First-principles data

- hydroxylated α-cristobalite SiO2(101) with 4.9 single silanols per nm², reaction O-Hf(C5H5)(NMe2)2* + H2S → O-Hf(C5H5)(NMe2)(SH)* + HNMe2 (co-reactant's ligand exchange; following O-H* + HfCp(NMe2)3 → O-Hf(C5H5)(NMe2)2* + HNMe2; the grafted Hf is bonded to one O of the surface), 1.63 nm² surface cell: transition-state theory on RPBE//r²SCAN+rVV10 (remark: r2SCAN+rVV10 missed its lab check on barriers; a lower path may exist) log10 of the number of barrier crossings per second per free site from the gas at 1 Torr, 100 °C -7.7, log10 of the number of barrier crossings per second per free site from the gas at 1 Torr, 200 °C -5.5, log10 of the number of barrier crossings per second per free site from the gas at 1 Torr, 300 °C -4.0, log10 of the number of barrier crossings per second per free site from the gas at 1 Torr, 400 °C -2.9
- clean Si0.5Ge0.5(001) 2x1, reaction AsH3(g) → AsH2* + H* (dissociative adsorption) at the two atoms of one dimer (bare Si and bare Si), 2.46 nm² surface cell: transition-state theory on RPBE//r²SCAN+rVV10 (remark: r2SCAN+rVV10 missed its lab check on barriers; one random arrangement of the alloy) log10 of the number of barrier crossings per second per free site from the gas at 1 Torr, 400 °C 0.5, log10 of the number of barrier crossings per second per free site from the gas at 1 Torr, 600 °C 0.9, log10 of the number of barrier crossings per second per free site from the gas at 1 Torr, 800 °C 1.3, log10 of the number of barrier crossings per second per free site from the gas at 1 Torr, 1000 °C 1.6, base-10 logarithm of the rate constant (s⁻¹) at 400 °C, with the adsorbed state as the initial state 8.0, base-10 logarithm of the rate constant (s⁻¹) at 600 °C, with the adsorbed state as the initial state 9.1
- fluorinated α-Al2O3(0001), with 15.3 F per nm², ligand transfer F* + SiCl4 → Cl* + SiFCl3, which hands Cl to a top Al atom (originally bonded to 3 O and 3 F), 1.37 nm² cell: transition-state theory on r²SCAN+rVV10 (remark: this method missed its lab check on barriers; a higher saddle may lie on the way; a surface atom is also pulled from its site) common logarithm of the reaction frequency per free site in s⁻¹ at 150 °C, gas supplied at 1 Torr -33.3, common logarithm of the reaction frequency per free site in s⁻¹ at 250 °C, gas supplied at 1 Torr -26.6, common logarithm of the reaction frequency per free site in s⁻¹ at 350 °C, gas supplied at 1 Torr -22.0, base-10 logarithm of the forward rate constant in s⁻¹ at 150 °C, with the adsorbed state as the initial state -25.6, base-10 logarithm of the forward rate constant in s⁻¹ at 250 °C, with the adsorbed state as the initial state -18.3, base-10 logarithm of the forward rate constant in s⁻¹ at 350 °C, with the adsorbed state as the initial state -13.4
- H-passivated Si(110), reaction Si3H8(g) + H* → SiH3* + Si2H6(g) (exchange with a surface group; the molecule's Si atom gives one of its own H atoms to the leaving group, and takes the surface's) at a surface Si atom, 1.25 nm² surface cell: transition-state theory on rev-vdW-DF2//r²SCAN+rVV10 (remark: not checked against measurements) log10 of the number of barrier crossings per second per free site from the gas at 1 Torr, 400 °C -9.0, log10 of the number of barrier crossings per second per free site from the gas at 1 Torr, 600 °C -6.6, log10 of the number of barrier crossings per second per free site from the gas at 1 Torr, 800 °C -5.1, log10 of the number of barrier crossings per second per free site from the gas at 1 Torr, 1000 °C -4.0, base-10 logarithm of the rate constant (s⁻¹) at 400 °C, with the adsorbed state as the initial state 0.0, base-10 logarithm of the rate constant (s⁻¹) at 600 °C, with the adsorbed state as the initial state 2.8
- clean strained Ge(001)-(2×1), ε∥ = −3.0%, reaction SiH3CH3(g) → SiH2CH3* + H* (dissociative adsorption) at the two atoms of one dimer (bare Ge and bare Ge), 2.41 nm² surface cell: transition-state theory on rev-vdW-DF2//r²SCAN+rVV10 (remark: r2SCAN+rVV10 missed its lab check on barriers) log10 of the number of barrier crossings per second per free site from the gas at 1 Torr, 300 °C -1.6, log10 of the number of barrier crossings per second per free site from the gas at 1 Torr, 400 °C -1.0, log10 of the number of barrier crossings per second per free site from the gas at 1 Torr, 500 °C -0.5, base-10 logarithm of the rate constant (s⁻¹) at 300 °C, with the adsorbed state as the initial state 6.0, base-10 logarithm of the rate constant (s⁻¹) at 400 °C, with the adsorbed state as the initial state 7.0, base-10 logarithm of the rate constant (s⁻¹) at 500 °C, with the adsorbed state as the initial state 7.7
- clean GaN (11-20) facet, reaction GaCl3(g) → GaCl2* + Cl* (dissociative adsorption; GaCl2 goes to the Ga atom and Cl to the N atom) at two bonded surface atoms (bare Ga and bare N), 1.14 nm² surface cell: transition-state theory on r²SCAN+rVV10 (remark: this method missed its lab check on barriers; a lower path may exist; its electronic state is in doubt) log10 of the number of barrier crossings per second per free site from the gas at 1 Torr, 1100 °C 0.5, base-10 logarithm of the rate constant (s⁻¹) at 700 °C, with the adsorbed state as the initial state -4.0, base-10 logarithm of the rate constant (s⁻¹) at 900 °C, with the adsorbed state as the initial state -1.0, base-10 logarithm of the rate constant (s⁻¹) at 1100 °C, with the adsorbed state as the initial state 1.1
- otherwise H-covered 4H-SiC(0001), reaction SiH2(g) + CH3* → CH2(SiH3)* (insertion in a surface bond) at a surface Si atom, a neighbouring Si bears H, 0.98 nm² cell: transition-state theory on ωB97M-V//r²SCAN+rVV10 with a CCSD(T) cluster correction (remark: not checked against measurements; a structure isn't fully relaxed) log10 of the number of barrier crossings per second per free site from the gas at 1 Torr, 1100 °C -0.3, log10 of the number of barrier crossings per second per free site from the gas at 1 Torr, 1350 °C 0.3, log10 of the number of barrier crossings per second per free site from the gas at 1 Torr, 1600 °C 0.7
- otherwise hydrogen-terminated silicon (001)-(2×1) with one tin atom just below the adsorption site, reaction Si2H6(g) → SiH3* + SiH3* (dissociative adsorption) at the two atoms of one dimer (bare Si and bare Si), 2.36 nm² surface cell: transition-state theory on HSE06-D3(BJ)//r²SCAN+rVV10 (remark: r2SCAN+rVV10 missed its lab check on barriers) log10 of the number of barrier crossings per second per free site from the gas at 1 Torr, 400 °C 2.2, log10 of the number of barrier crossings per second per free site from the gas at 1 Torr, 600 °C 2.3, log10 of the number of barrier crossings per second per free site from the gas at 1 Torr, 800 °C 2.3, log10 of the number of barrier crossings per second per free site from the gas at 1 Torr, 1000 °C 2.4, base-10 logarithm of the rate constant (s⁻¹) at 400 °C, with the adsorbed state as the initial state 8.4, base-10 logarithm of the rate constant (s⁻¹) at 600 °C, with the adsorbed state as the initial state 9.4
- bare amorphous InGaZnO4, etch step *In + *OH + HCl(g) → *In-Cl + H2O(g) (HCl turning OH into H2O, with its Cl going to In; once the site has reacted with 1 HCl), 1.16 nm² cell: transition-state theory on RPBE//r²SCAN+rVV10 (remark: not checked against measurements; one patch of a glass that a learned potential made; the products lie above the transition state; the reference surface relaxed to a lower form) common logarithm of the reaction frequency per free site in s⁻¹ at 25 °C, gas supplied at 1 Torr -0.1, common logarithm of the reaction frequency per free site in s⁻¹ at 250 °C, gas supplied at 1 Torr 1.0, common logarithm of the reaction frequency per free site in s⁻¹ at 600 °C, gas supplied at 1 Torr 1.6, base-10 logarithm of the forward rate constant in s⁻¹ at 25 °C, with the adsorbed state as the initial state 7.6
- β-phase Si3N4(10-10) with surface group densities of 4.5 nm⁻² (NH2) and 4.5 nm⁻² (NH), reaction NH2* + HCOOH → O2CH* + NH3 (surface group's replacement), 1.32 nm² surface cell: transition-state theory on rev-vdW-DF2//r²SCAN+rVV10 (remark: not checked against measurements; a barrierless path may exist) log10 of the number of barrier crossings per second per free site from the gas at 1 Torr, 200 °C -1.1, log10 of the number of barrier crossings per second per free site from the gas at 1 Torr, 300 °C -0.8, log10 of the number of barrier crossings per second per free site from the gas at 1 Torr, 400 °C -0.5, base-10 logarithm of the rate constant (s⁻¹) at 100 °C, with the adsorbed state as the initial state -1.8, base-10 logarithm of the rate constant (s⁻¹) at 200 °C, with the adsorbed state as the initial state 1.2, base-10 logarithm of the rate constant (s⁻¹) at 300 °C, with the adsorbed state as the initial state 3.1
- bare NiO(100), etch step *Ni + *OH + HCl(g) → *Ni-Cl + H2O(g) (HCl turning OH into H2O; once the site has reacted with 1 HCl), 1.38 nm² cell: transition-state theory on RPBE//r²SCAN+rVV10 (remark: not checked against measurements; a barrierless path may exist; no Hubbard U) common logarithm of the reaction frequency per free site in s⁻¹ at 25 °C, gas supplied at 1 Torr -3.7, common logarithm of the reaction frequency per free site in s⁻¹ at 250 °C, gas supplied at 1 Torr -0.9, common logarithm of the reaction frequency per free site in s⁻¹ at 600 °C, gas supplied at 1 Torr 0.7